First-principles data

With HSE06+D3, we obtain for triclinic C4H8N3O4As (P1) (keeping the C4H8N3O4P lattice) a mean NN distance of 1.171 angstrom and an avg. NN distance at the As site (4 neighbors) of 1.640 angstrom. Calculations on monoclinic MoTaTi2GeSi (Pm) (+1.2% [001]/[010] shear strain) with DFT-r2SCAN yield a mean NN distance of 2.560 angstrom, a shortest Ta nearest-neighbour distance of 2.612 angstrom and a maximum distance from Ta to its first-shell neighbors of 2.713 angstrom. With DFT-PBEsol, we obtain for monoclinic Al2SrCa2As4 (C2/m) (+6.75% [001]/[010] shear strain) a mean NN distance of 2.633 angstrom, a shortest As nearest-neighbour distance of 2.432 angstrom and a maximum distance from As to its first-shell neighbors of 2.578 angstrom. With DFT-r2SCAN, we obtain for monoclinic Al5NbTi6 (P2/m) (+3% [100]/[010] shear strain) a mean NN distance of 2.753 angstrom, a shortest Al nearest-neighbour distance of 2.747 angstrom and a maximum distance from Al to its first-shell neighbors of 3.027 angstrom. Calculations on PtAg2Au2 (Cm) (on the lattice of PtCd2Ag2) with DFT-r2SCAN yield a mean NN distance of 2.890 angstrom and an avg. NN distance at the Au site (12 neighbors) of 2.928 angstrom. With DFT-PBEsol, we obtain for rhombohedral FeLaO3 (R-3c) (moments alternating up-down-up-down) a mean NN distance of 2.033 angstrom. With r2SCAN+rVV10, we obtain for a 2D sheet of GeSb2Se4 a mean NN distance of 2.764 angstrom, a thickness d from the bottommost to the topmost atom of 10.52 angstrom, an a of 3.965 angstrom and an avg. NN distance at the Sb site (6 neighbors) of 2.882 angstrom. Calculations on tetragonal Co2LiSbSe4 (I-42m) (-1.5% biaxial (001) strain at constant perpendicular cell length) with DFT-r2SCAN yield a mean NN distance of 2.344 angstrom, a shortest Sb nearest-neighbour distance of 2.690 angstrom and a maximum distance from Sb to its first-shell neighbors of 2.690 angstrom. Calculations on monoclinic Sn4Ga3AlSe4 (Pm) (keeping the AlGa3Sn4Te4 lattice) with r2SCAN+rVV10 yield a mean NN distance of 2.621 angstrom and an avg. NN distance at the Se site (3 neighbors) of 2.627 angstrom. With DFT-HSE06, we obtain for monoclinic TaRbP2O8 (C2/m) (under uniaxial strain of +1.5% in the [001] direction, other dimensions fixed) a mean NN distance of 1.685 angstrom, a shortest Ta nearest-neighbour distance of 1.935 angstrom and a maximum distance from Ta to its first-shell neighbors of 1.965 angstrom. Calculations on orthorhombic Ge5SnSe4Te2 (Pmm2) with DFT-r2SCAN (remark: doubtful) yield a mean NN distance of 2.853 angstrom. Calculations on cubic SnTiCa2O6 (Fm-3m) (keeping the Pb2TiSnO6 lattice) with DFT-r2SCAN yield a mean NN distance of 2.146 angstrom and an avg. NN distance at the Ca site (12 neighbors) of 2.836 angstrom. With DFT-r2SCAN, we obtain for trigonal Pb4Sn5Si3 (P3m1) (keeping the Sn5Ge4Si3 lattice) a mean NN distance of 2.551 angstrom and an avg. NN distance at the Pb site (4 neighbors) of 2.636 angstrom. With DFT-PBEsol, we obtain for orthorhombic Cu3Ag3Co2 (Amm2) (+1.5% [010]/[001] shear strain) a mean NN distance of 2.528 angstrom, a shortest Ag nearest-neighbour distance of 2.625 angstrom and a maximum distance from Ag to its first-shell neighbors of 2.952 angstrom. With DFT-r2SCAN, we obtain for tetragonal Li2AgAsTe4 (I-42m) (keeping the AgCu2AsTe4 lattice) a mean NN distance of 2.603 angstrom and an avg. NN distance at the Li site (4 neighbors) of 2.600 angstrom. Calculations on tetragonal Pd8W (I4/mmm) (+2.4% [100]/[001] shear strain) with DFT-r2SCAN yield a mean NN distance of 2.694 angstrom, a shortest W nearest-neighbour distance of 2.706 angstrom and a maximum distance from W to its first-shell neighbors of 2.747 angstrom.